First-principles data

When niobium disulfide (R-3m) ((0001) biaxial strain, ε = +2.4%) is calculated with r2SCAN+D3(BJ), the average volume per atom is 21 Å^3/atom.
When Al1 Co6 Ga1 (P4/mmm) ((110) in-plane biaxial strain of +1.5%, no out-of-plane cell relaxation) is calculated with rMS-RPBEl, the computed band gap is 0.0 eV.